Within LAK ΔSCF on r2SCAN geometries, an N atom (bonded to 5 Ta at 2.18 to 2.25 Å and 1 Hf at 2.49 Å; in the electrode's outer plane) in a stack of TaN(001)/a-HfO2/TaN(001) MIM structure with 4.8 added oxygen atoms per nm² (remark: atoms' shifts narrowly missed their lab check; one small model of the interface; the stack has a lower, rebuilt form) is found to have a N 1s BE (vs. E_F, calibrated to one measured line) of 397.57 eV and a N 1s binding energy shift relative to the average peak position in the electrode interior of -0.40 eV.

An O atom (bonded to 3 Ga and 1 Zn; to 2 Ga and 1 Zn without the defect; 2.48 Å from the defect) at an O vacancy holding two H (charge 0; as two H on metals; the missing O was bonded to 1 In, 1 Ga and 2 Zn; nearest metals In at 1.9 Å, Ga at 2.0 Å, Zn at 2.1 Å, Zn at 2.2 Å and Zn at 3.6 Å) in amorphous 2:1:1 indium-gallium-zinc oxide was studied in LAK on r2SCAN geometries (remark: such values missed their lab check; a learned potential made the glass), where its ¹⁷O quadrupolar coupling constant C_Q equals 3.58 MHz.

Within r2SCAN ΔSCF on r2SCAN+rVV10 geometries, an O atom (in ClMoO2; bonded to Mo; one of 2 alike) of the adsorbed product of the step Si-H* + MoO2Cl2 → Si-MoO2Cl* + HCl on 4H-SiC(0001), with one H on each top Si atom (coverage 1.02 per nm²) (remark: not checked against measurements; the product may have lower forms) is found to have an initial-state contribution to the oxygen 1s chemical shift from oxygen bonded to molybdenum in MoO2Cl2 vapour of -0.42 eV.

Zn/Hf co-doped zinc-blende GaN (4.17% Zn and 4.17% Hf, as fractions of cation sites) (stress-free, one quasi-random Ga44Zn2Hf2N48 cell) was studied in HSE06 on r2SCAN+rVV10 geometries (remark: this method missed its lab check), where its calculated band-gap energy (counting any defect levels) equals 2.55 eV.

Within RPBE on rescaled rev-vdW-DF2 geometries, Ni/Si-terminated NiSi(111) with one Ni atom 1.7 Å below the surface replaced by Ga (axes b < a < c) (remark: the same calculation in rev-vdW-DF2 missed its lab check on pure metals; metastable, as the impurity lies lower away from the site) is found to have a substitution energy ΔE_sub (Ga source: GaH3 gas minus 3/2 H2, Ni sink: bulk ferromagnetic Ni) of 0.67 eV and a segregation energy E_seg with respect to the same type of site at a depth of 4.0 Å (negative if this site is favoured) of -0.44 eV.

An ordered monolayer of the phosphonic acid C12H27O3P (R-PO(OH)2 → RPO3H* + H*, R = dodecyl, H* on a surface anion) on bare monoclinic HfO2(-111) (4.58 molecules per nm², 2 per cell) was studied in r2SCAN+rVV10 on rev-vdW-DF2 geometries (remark: not checked against measurements; a proton has passed between the heads, so the equation gives their average form), where its grafting energy per molecule from the vapour onto the ungrafted surface (favourable when negative) equals -3.83 eV.

Within rev-vdW-DF2, the ligand-dissociation step Ru(cyclo[CH2CHCHCHCHCH])(CO)3* ⟶ Ru(CO)3* + cyclo[CH2CHCHCHCHCH]* at the Ru(10-11) surface (remark: this method missed its lab check; the barrier may be too low, as DFT didn't follow the whole path) is found to have a transition-state energy relative to the adsorbed reactant of 0.20 eV.

gaseous Fe(allyl) (name: (allyl)iron) was studied in PBE0-D3(BJ)//ωB97X-D3(BJ) (remark: a ground state's spin is unsure), where its electronic energy of the quartet relative to the sextet equals 0.22 eV.

Within HSE06 on r2SCAN+rVV10 geometries, a freestanding (111)-oriented cubic fluorite CeO2 (Fm-3m) film 3 cation layers thick (bare) (remark: not checked against measurements; the k-mesh can miss a band edge) is found to have an E_vac − E_CBM(bulk) averaged over both faces of 3.81 eV.

Sc-doped layered hexagonal AlN (4.17% of cation sites, layers held flat) (stress-free, one quasi-random Al46Sc2N48 cell) was studied in PBEsol (remark: not checked against measurements), where its relative energy (wurtzite phase = 0) equals 161.7 meV per formula unit.

Ti(CH3)(NH3)Cl3 on the N/Ti-terminated (100) surface of TiN was studied in optB88-vdW//rev-vdW-DF2 (remark: the same calculation in rev-vdW-DF2 missed its lab check), where its energy of formation from Ti(s), CH4(g), HCl(g), NH3(g) and H2(g) equals -7.65 eV.

Within PBE0-D3(BJ)/SMD//B3LYP-D4 with no outer waters, the aqueous conversion of [Ba(HPO4)(H2O)8] (capped square antiprismatic, singlet, ligand bound by 1 phosphoryl O, protonated at phosphoryl O) to [Ba(HPO4)(H2O)7] (dodecahedral, singlet, ligand bound by 1 phosphoryl O, protonated at phosphoryl O) (balanced by liquid water; ligand, in any protonation state: phosphate) (remark: not checked against measurements) is found to have a change in standard Gibbs free energy at 25 °C of -8.7 kJ/mol.

Within r2SCAN+rVV10, the reaction O-H* + MoO2Cl2 → O-MoO2Cl* + HCl (first ligand exchange) on hydroxylated hexagonal La2O3(0001) surface with 10.0 OH/nm² (1.20 nm² cell) (remark: this method missed its lab check on barriers; a higher saddle may lie on the way; a lower path may exist; the saddle covers only a later part of the step; the saddle may be that of another motion) is found to have an E_act, measured from the start of the reaction coordinate of 1.48 eV, an E_TS − E(separated reactants) of -1.68 eV, a reverse barrier relative to an intermediate state of 0.07 eV and an overall reaction barrier, maximum energy rise from any state to a subsequent state, including product desorption of 1.75 eV.

gaseous SeCl(NCO) (name: chloro(isocyanato)selenium) was studied in ωB97M-V//ωB97X-D3(BJ), where its weight of Se-centered 4p orbitals in the vertical-ionization hole orbital equals 67 %, its weight of Cl-centered 3p orbitals in the vertical-ionization hole orbital equals 11 %, its weight of N-centered 2p orbitals in the vertical-ionization hole orbital equals 11 %, its weight of O-centered 2p orbitals in the vertical-ionization hole orbital equals 7 % and its r.m.s. radius of the orbital that loses an electron on vertical ionisation equals 1.8 Å.

Within HSE06, a Si atom (bonded to 1 N at 1.82 Å and 3 Si at 2.35 to 2.43 Å; bonded to the added N; 5.0 Å into the Si from the interface) at N on Si's site with added H (charge 0; 3.5 Å into the Si from the interface) in a stack of SiO2 film on the Si(001) substrate (remark: one small model of the interface) is found to have a ground-state Si partial charge from intrinsic atomic orbitals of 0.42 e.

Within r2SCAN+rVV10, the reaction Mo(cht)(CO)3 → Mo(cht)(CO)2* + CO* (Mo(cht)(CO)3 = tricarbonyl(cycloheptatriene)molybdenum) at a full inhibitor layer of bis(dimethylamino)dimethylsilane (bound by SiMe2(NMe2)2 → SiC6H17N2* + ½ H2; 2.0 per nm²) on bare molybdenum(110) (1.54 nm² cell) (remark: not checked against measurements; the inhibitors move aside, over an unknown barrier; the top may be a constrained point on the way into the layer) is found to have an energy of the transition state with respect to the separated reactants of 0.32 eV and a shift of the transition-state energy by the inhibitor, inhibited less uninhibited surface, each at its best site of 5.93 eV.

host In-O bond close to the interface of an amorphous Al2O3 film on amorphous InGaZnO4 (3.3 Å into the amorphous InGaZnO4 from interface 2, total charge 0, reaction: In-O + HF → In-F + H-O) was studied in HISS (remark: one path at one site in one model; a higher saddle may be missing; more than one step, with one saddle converged; no saddle lies above both ends; not checked against measurements), where its apparent activation energy relative to the separated neutral site and gas-phase HF equals 0.13 eV.

The reaction [C4H9O3P]H* + HfCl4 → [C4H9O3P]HfCl3* + HCl at a full inhibitor layer of butylphosphonic acid (bound by BuPO3H2 + OH* → PC4H10O3* + H2O; 3.4 per nm²) on a-SiO2 (4.1 OH/nm²) (1.45 nm² cell, gas at 10 Pa) was studied in transition-state theory on HSE06-D3(BJ)//r2SCAN+rVV10 (remark: not checked against measurements; an unconfirmed saddle; one patch of a glass that a learned potential made; the slab has a lower form; with estimated vibrations), where its Arrhenius activation energy referenced to the adsorbed state at 250 °C equals 0.93 eV, its log10[k(250 °C)/s⁻¹] for the adsorbed precursor state reacting equals 4.1 and its base-10 logarithm of the reactive sticking coefficient, 250 °C equals 0.0.

Within LDA on r2SCAN geometries, glide on (11-22) with slip vector 1/3[-1-123] in BN [P6_3mc] (between atomic planes 0.82 Å apart) (remark: not checked against measurements) is found to have a γ_us (normal and lateral relaxation) of 6882 mJ/m².

the reaction Ir(EtCp)(chd)* + O* → Ir(EtCp)* + cyclo[CH(O)CHCH2CH2CHCH]* on Ir(111) (chd: 1,3-cyclohexadiene) was studied in RPBE//rev-vdW-DF2 (remark: this method puts whole depositions too far uphill), where its reaction energy for separately adsorbed reactants and products equals -1.87 eV.

Sc-doped layered hexagonal GaN (29.2% of cation sites, layers held flat) (stress-free, one quasi-random Ga34Sc14N48 cell) was studied in r2SCAN (remark: not checked against measurements), where its relative energy (wurtzite phase = 0) equals 246.2 meV per formula unit.

a cluster of 6 Pt atoms on a MoS2 monolayer (lowest form found, unreacted with the surface) was studied in HSE06+D3(BJ)//r2SCAN+rVV10 (remark: the same calculation in r2SCAN+rVV10 missed its lab check; the program warned about an electronic state), where its E_b = [n E_adatom/slab − E_cluster/slab − (n − 1) E_slab]/n equals 0.84 eV, its energy released per atom on forming the adsorbed cluster from free gas-phase atoms (positive if exothermic) equals 3.84 eV and its binding energy relative to separate adsorbed clusters of 4 and 2 atoms (positive if bound) equals 1.86 eV.

an isolated neutral Si–Pt atom pair (lowest electronic state found, head-on collision, by centre-of-mass energy) was studied in scalar-relativistic LDA (remark: not checked against measurements), where its minimum internuclear distance at a collision energy of 1000 eV equals 0.573 Å and its minimum internuclear distance at a collision energy of 3000 eV equals 0.4015 Å.

Within HSE06 on r2SCAN geometries, an O atom (neighbours Ga at 1.91 Å (which has 4 O), Zn at 2.02 Å (4 O), In at 2.18 Å (4 O), In at 2.21 Å (5 O); 3.13 Å from the defect) at an O vacancy holding one H (charge 0; as H on metal; the missing O was bonded to 1 In, 1 Ga and 1 Zn; nearest metals In at 1.7 Å, Zn at 2.2 Å, Zn at 3.2 Å, In at 3.4 Å and Ga at 3.4 Å) in low-density non-crystalline InGaZnO4 (mass density 4.75 g/cm³) (remark: not checked against measurements; a learned potential made the glass; this form is never the stable one in HSE06) is found to have an isotropic component of the ¹⁷O hyperfine tensor of -63.9 MHz, a principal value of A(¹⁷O) with the smallest magnitude of -52.7 MHz, a principal ¹⁷O hyperfine coupling constant of intermediate magnitude of -53.1 MHz and a largest-magnitude principal value of the ¹⁷O hyperfine tensor of -86.0 MHz.